Simulation summary

| crystal | system | theory | remark | C-Si Mayer bond order (additional bond between the two reactants) | total Hirshfeld charge on the first reactant's atoms [e] |
|---|---|---|---|---|---|
| transition state of the gas-phase reaction Hf(CH3)2Cp2 + SiH(OSiH3)3 → HfH(CH3)2Cp + Si(OSiH3)3(cyclo[CHCHCHCHCH]) | singlet path; second reactant: a molecular model of a hydride; surface modeled: silica | ωB97X-D3(BJ) | another of the model's groups binds in the highest saddle, which may lie too low | 0.22 | -0.01 |